{"formula": "Ru growth on Ru(0001) by thermal ALD, half-cycle A: Ru(PF3)5, half-cycle B: N2O", "case": "doses: 10 Pa for 2 s then 100 Pa for 10 s, with 5 s purges", "xc": "a mean-field microkinetic model on rev-vdW-DF2 (worse than guessing on published processes)", "remark": "this model missed its lab check; no growth of Ru, with solid RuO2 favoured; that may be false, as this functional puts deposition too far uphill", "net GPC (Ru, 300 °C) [atoms/nm²]": 0.016, "net GPC (Ru, 400 °C) [atoms/nm²]": 0.043}